First-principles data

formula & system & theory & remark & result \\
\hline
amorphous SiO$_2$ with 4.1×10¹⁴ OH/cm² & reaction Si(nBu)(OH)3 → C4H11O3Si* + H* (by O-H scission, opening one of the surface's Si-O bonds; Si(nBu)(OH)3 = butyltrihydroxysilane), lateral cell area 1.45 nm², under 10 Pa of gas & transition-state theory on optB88-vdW//r2SCAN+rVV10 & r2SCAN+rVV10 missed its lab check on sticking probabilities; one patch of a glass that a learned potential made; the product can fall back, so it assumes a further step that takes 1 s; the slab has a lower form & log10 of the net rate per site in s⁻¹, ignoring competing reactions (150 °C) 1.6; log10 of the net rate per site in s⁻¹, ignoring competing reactions (250 °C) 0.3; log10 of the net rate per site in s⁻¹, ignoring competing reactions (350 °C) -2.3; log10 of the net rate per site in s⁻¹, ignoring competing reactions (450 °C) -4.2 \\
amorphous Si3N4 with 4.3 NH2 and 4.3 NH per nm² & reaction N-H* + RuCpEt(CO)2 → N-RuEt(CO)2* + CpH (RuCpEt(CO)2 = dicarbonyl(cyclopentadienyl)(ethyl)ruthenium) at a full inhibitor layer of acetylacetone (enol) (bound by Hacac + NH2* → C5H7O2* + NH3; 3.4 per nm²), less one molecule per cell,, 1.16 nm² cell, gas at 10 Pa & transition-state theory on optB88-vdW//r2SCAN+rVV10 & not checked against measurements; an unconfirmed saddle; its edge-sharing tetrahedra may be unusually reactive; one patch of a glass that a learned potential made; the separated products may be too high; the slab has a lower form; with estimated vibrations & log10 of the net rate per site in s⁻¹, ignoring competing reactions (150 °C) -18.6; log10 of the net rate per site in s⁻¹, ignoring competing reactions (250 °C) -15.4; log10 of the net rate per site in s⁻¹, ignoring competing reactions (350 °C) -13.2 \\
bare amorphous Al2O3 & reaction O-[C4H12NSi]* + MoO2Cl2 → O-MoOCl2(O[C4H12NSi])* at a full inhibitor layer of (dimethylamino)trimethylsilane (bound by SiMe3(NMe2) → SiC4H12N* + CH3*; 0.9 per nm²), 1.11 nm² cell, gas at 10 Pa & transition-state theory on r2SCAN+rVV10 & not checked against measurements; an unconfirmed saddle; one patch of a glass that a learned potential made; the product can fall back, so it assumes a further step that takes 1 s; with estimated vibrations & log10 of the net rate per site in s⁻¹, ignoring competing reactions (250 °C) -13.6; log10 of the net rate per site in s⁻¹, ignoring competing reactions (400 °C) -9.6; log10 of the net rate per site in s⁻¹, ignoring competing reactions (550 °C) -9.8 \\
clean W(110) & reaction MoF6 → MoF5* + F* at a full inhibitor layer of acetylacetone (enol) (bound by Hacac → C5H7O2* + ½ H2; 2.7 per nm²), lateral cell area 1.48 nm², under 10 Pa of gas & transition-state theory on optB88-vdW//r2SCAN+rVV10 & not checked against measurements; each molecule is taken to wait as the bound ion; from a constrained structure, not a true saddle; the adsorbed precursor is ionized, so this holds only at about one per cell; the inhibitors move aside, over an unknown barrier; the product can fall back, so it assumes a further step that takes 1 s; the rate leaves out the wait in a deeper state, so may be far too fast; the top may be a constrained point on the way into the layer; with estimated vibrations & log10 of the net rate per site in s⁻¹, ignoring competing reactions (250 °C) 3.8; log10 of the net rate per site in s⁻¹, ignoring competing reactions (400 °C) 1.2; log10 of the net rate per site in s⁻¹, ignoring competing reactions (550 °C) -1.3 \\
clean Ru(0001) & reaction Hf(NMe2)4 → Hf(NMe2)3* + NMe2* (Hf(NMe2)4 = tetrakis(dimethylamido)hafnium) at a full inhibitor layer of bis(dimethylamino)dimethylsilane (bound by SiMe2(NMe2)2 → SiC6H17N2* + ½ H2; 1.9 per nm²), lateral cell area 1.57 nm², under 10 Pa of gas & transition-state theory on rev-vdW-DF2//r2SCAN+rVV10 & not checked against measurements; from a constrained structure, not a true saddle; the final products' energy is unknown; the inhibitors move aside, over an unknown barrier; with estimated vibrations & log10 of the net rate per site in s⁻¹, ignoring competing reactions (150 °C) -30.8; log10 of the net rate per site in s⁻¹, ignoring competing reactions (250 °C) -26.2; log10 of the net rate per site in s⁻¹, ignoring competing reactions (350 °C) -23.0 \\
amorphous HfO$_2$ with 6.7×10¹⁴ OH/cm² & reaction O-H* + Hf(MeCp)2Me2 → O-Hf(MeCp)2Me* + CH4 (Hf(MeCp)2Me2 = dimethylbis(methylcyclopentadienyl)hafnium) at a full inhibitor layer of bis(dimethylamino)dimethylsilane (bound by SiMe2(NMe2)2 + H* → SiC4H12N* + C2H7N; 1.7 per nm²), less one molecule per cell,, lateral cell area 1.19 nm², under 10 Pa of gas & transition-state theory on ωB97M-V//r2SCAN+rVV10 & not checked against measurements; one patch of a glass that a learned potential made; with estimated vibrations & log10 of the net rate per site in s⁻¹, ignoring competing reactions (150 °C) -1.6; log10 of the net rate per site in s⁻¹, ignoring competing reactions (250 °C) -0.6; log10 of the net rate per site in s⁻¹, ignoring competing reactions (350 °C) -1.0 \\
amorphous Si$_2$N$_2$O substrate exposing 1.7 NH$_2$, 3.4 OH and 3.4 NH sites per square nanometer & reaction O-H* + Ge2H6 → O-GeH3* + GeH4, lateral cell area 1.18 nm², under 10 Pa of gas & transition-state theory on optB88-vdW//r2SCAN+rVV10 & r2SCAN+rVV10 missed its lab check on sticking probabilities; a lower path may exist; its edge-sharing tetrahedra may be unusually reactive; one patch of a glass that a learned potential made; the saddle may be that of another motion; the slab has a lower form; with estimated vibrations & log10 of the net rate per site in s⁻¹, ignoring competing reactions (150 °C) -13.9; log10 of the net rate per site in s⁻¹, ignoring competing reactions (250 °C) -11.3; log10 of the net rate per site in s⁻¹, ignoring competing reactions (350 °C) -9.5; log10 of the net rate per site in s⁻¹, ignoring competing reactions (450 °C) -8.2 \\
clean Cu(111) & reaction [C5H4N]* + HfI4 → I* + [C5H4N]HfI3* at a full inhibitor layer of pyridine (bound by pyridine → C5H4N* + ½ H2; 4.7 per nm²), less one molecule per cell,, lateral cell area 1.48 nm², under 10 Pa of gas & transition-state theory on r2SCAN+rVV10 & not checked against measurements; a higher saddle may lie on the way; a product has no bond to the surface, and might desorb; the product can fall back, so it assumes a further step that takes 1 s; with estimated vibrations & log10 of the net rate per site in s⁻¹, ignoring competing reactions (150 °C) 4.0; log10 of the net rate per site in s⁻¹, ignoring competing reactions (250 °C) 2.5; log10 of the net rate per site in s⁻¹, ignoring competing reactions (350 °C) -0.2 \\